First-principles data

With r²SCANh, we obtain for a S atom occupying a C lattice site in orthorhombic Al4CO4 (Cmc21) (1 of 4 replaced) a theoretical widest gap near the Fermi level of 2.775 eV and a theoretical gap between filled and empty levels of 1.631 eV. With DFT-HSE06, we obtain for monoclinic Hg2Mg4SSe5 (Cm) a volume of 26.7 Å³ per atom. Calculations on Ga substituting for Sn (site 2 of 3) in Ca2AgZn3Sn4 (C222) (1 in 12) with DFT-HSE06 (remark: doubtful: it includes the strain energy of another functional's geometry) yield a substitution energy of -0.18 eV. With DFT-PBEsol, we obtain for Sn substituting for Al in Cr2AlC (R-3m) (1 in 7) a density of states within about 0.4 eV of the Fermi level of 0.893 states/eV per atom, a net spin moment of the cell of 8.018 μB and a largest spin moment on one atom of 0.568 μB. With DFT-r2SCAN, we obtain for a (010)-oriented surface of orthorhombic MoPd5 (Cmmm) (film thickness 17.4 Å) a mean distance to the nearest neighbour of 2.697 Å, a distance between the film's outermost nuclei of 15.35 Å and a shortest distance between two atoms of 2.682 Å. With DFT-PBEsol, we obtain for hexagonal Y2TeS (P63/mmc) a volume of 23.9 Å³ per atom. With DFT-PBEsol, we obtain for an Al atom occupying a Pt lattice site (site 4 of 4) in monoclinic Fe3Pt5 (P2/m) (1 of 20 replaced) a density of states within about 0.4 eV of the Fermi level of 0.856 states/eV per atom, a spin polarisation near the Fermi level of 2.03 %, a net spin moment of the cell of 0.826 μB and a largest spin moment on one atom of 3.115 μB. With r²SCAN+rVV10, we obtain for trigonal Sr3HfFe2O9 (P-3m1) a largest spin moment on one atom of 3.362 μB. With SevenNet-l3i5 (machine-learned potential), we obtain for MgYCo2Cu2 (Imm2) (remark: doubtful: the cell and its end members may not have kept one structure) an energy of mixing from MgYCu4 and MgYCo4 in the F-43m structure of 16.41 meV/atom. Calculations on a neutral Te vacancy (6-fold site) in a sheet of ScTe3 (supercell of 32 atoms) with DFT-r2SCAN (remark: doubtful) yield a work function of 4.89 eV. With mTASK, we obtain for a (100)-oriented surface of orthorhombic Cd3STe2 (Imm2) (film thickness 11.1 Å) an ionization potential of 5.65 eV. Calculations on a (010)-oriented surface of orthorhombic YPdGa2 (Cmcm) (film thickness 5.0 Å) with r²SCAN+D3(BJ) yield a surface energy of 1.48 J/m². With PET-OMat-S (machine-learned potential), we obtain for a neutral La antisite on the Mg site in hexagonal MgLaPd (P-62m) (27-site supercell, all Δμ = 0 relative to the elemental phases) a defect formation energy of 0.62 eV. With DFT-HSE06, we obtain for a neutral Te antisite on the Se site in monoclinic SnGe3SeTe3 (Cm) (48-site supercell, all Δμ = 0 relative to the elemental phases) a defect formation energy of 0.20 eV. Calculations on a Hg atom occupying a Zn lattice site (site 4 of 4) in triclinic Ir3Zn7 (P-1) (1 of 21 replaced) with SCAN+rVV10 yield a density of states within about 0.4 eV of the Fermi level of 0.285 states/eV per atom. Calculations on a (100)-oriented surface of tetragonal HfZrTa2Si2 (I4mm) (film thickness 9.5 Å) with DFT-HSE06 yield a theoretical band gap of 0.00 eV. With DFT-PBEsol, we obtain for the (100) surface of MgYAl4 (Immm) (4.5 Å film) a density of states within about 0.2 eV of the Fermi level of 0.554 states/eV per atom. Calculations on a neutral Nb vacancy (site 2 of 3) in rhombohedral Nb7Pt (R-3m) (supercell of 32 atoms) with DFT-r2SCAN yield a density of states within about 0.4 eV of the Fermi level of 0.843 states/eV per atom. Calculations on a (001)-oriented surface of triclinic FeCo4Ni7 (P-1) (film thickness 12.0 Å) with BEEF-vdW yield a net moment of 1.16 μB per atom. With DFT-HSE06, we obtain for hexagonal Re3CdGe2 (P6/mmm) an elastic constant C33 of 350.7 GPa, an elastic constant C44 of 59.49 GPa, a Poisson's ratio (Hill average) of 0.304, a longitudinal speed of sound in a polycrystal of 5.067 km/s, a transverse speed of sound in a polycrystal of 2.689 km/s and an elastic Debye temperature of 343.0 K. With DFT-HSE06, we obtain for Ba3NiO4 (R-3c) a lattice constant a of 7.835 Å and a lattice constant c of 16.64 Å. With DFT-r2SCAN, we obtain for a Cu atom occupying a Pd lattice site (site 1 of 2) in TiAl3-type Pd3In (I4/mmm) (1 of 24 replaced) a density of states within about 0.4 eV of the Fermi level of 0.413 states/eV per atom. With DFT-HSE06, we obtain for a Zn atom occupying a Ga lattice site in tetragonal MgIn9Ga2 (P4/mmm) (1 of 4 replaced) (remark: doubtful: it includes the strain energy of another functional's geometry) a substitution energy of 0.17 eV. Calculations on rhombohedral TaW2Mo2 (R-3m) with HISS yield a density of states within about 0.2 eV of the Fermi level of 0.323 states/eV per atom.